Within GGA-PBEsol, AuIn in I41/amd is found to have a volume per atom of 19.8 Å^3/atom. SnSi2Ge3 in I-4m2 (-2% uniaxial strain along [001]) was studied in WC, where its volume per atom equals 23.4 Å^3/atom.